crystal  functional  remark  E_form (ref. Al(s), HCl(g), H2(g)) [eV]
AlH3Cl* on Ru(0001)  RPBE//rev-vdW-DF2  the same calculation in rev-vdW-DF2 missed its lab check  -3.63